The (110) surface plane of tetragonal V-Ni compound VNi8 (space group I4/mmm) (10.4 Å film) was studied in DFT-PBEsol, where its surface energy equals 2.6 J/m2.